Simulation summary

| formula | symmetry | case | theory | energy of cleavage [J/m²] |
|---|---|---|---|---|
| Ga2TeSe | P3m1 | sheet, 1 layer | DFT (LDA) | 0.2 |
| beta-InSe | P63/mmc | sheet, 2 layers | PET-MAD-S 1.6+D3(BJ) (machine-learned potential) | 0.3 |
| Bi2SSeTe | No. 160 | atomically thin sheet, 1 ML | RPBE+D3 | 0.3 |
| BiSbTe3 | No. 8 | atomically thin sheet, 2 ML | PET-MAD-S 1.6+D3(BJ) (machine-learned potential) | 0.3 |